CuNa₄TeO₆ (C2/m) by DFT-r2SCAN → calculated band gap 1.76 eV
ThIr2Be2 (I4/mmm), no spin by DFT-r2SCAN → average volume per atom 15.6 Å³ per atom
Sr₂Fe₂O₅ (strontium iron oxide) (P4/mmm) by DFT-r2SCAN → ρ 5.36 g/cm³, crystal binding energy relative to isolated atoms 5.38 eV per atom
RbZnP (rubidium zinc phosphide) (P6₃/mmc) by LAK → heat of formation -0.60 eV per atom
Cs4CoS4 (P-421c) by DFT-r2SCAN → heat of formation -0.97 eV per atom
NiPdF₆ (nickel palladium fluoride) (R3̄) by DFT-r2SCAN → average volume per atom 11.6 Å³ per atom
CrVO₃ (chromium vanadium oxide) (R32) by r²SCAN+U → largest site-resolved magnetic moment 2.42 Bohr magnetons, magnetization 0.00 T, energy gain of the FM state over the most stable alternative spin configuration -33 meV per magnetic atom
rock salt SnTe (Fm3̄m) by r²SCAN+rVV10 → ρ 6.45 g/cm³, decomposition energy ΔE_d (compound minus competing phases) -54 meV atom⁻¹, crystal binding energy relative to isolated atoms 3.27 eV per atom; vs lab value: density = 6.445 g/cm³ (single crystal, 300 K), cohesive energy = 568 kJ/mol (heats of formation)